Calculated properties

With r²SCAN+rVV10//rev-vdW-DF2, we obtain for the elementary step MoF2* → MoF* + F* on C-covered Mo(110) with 10.7 preadsorbed C atoms per nm² (supercell area of 1.12 nm²) (remark: the same calculation in rev-vdW-DF2 missed its lab check on clean surfaces' barriers; the surface itself rearranges; the layer rearranges into a lower form than its reference; the layer has a lower arrangement that the search missed; the layer rearranges into a higher form than its reference, and a lower one may exist; may include a further rebuilding of the surface; the saddle is mainly another motion than the bond's breaking) a reverse activation barrier from the separately adsorbed products of 0.12 eV.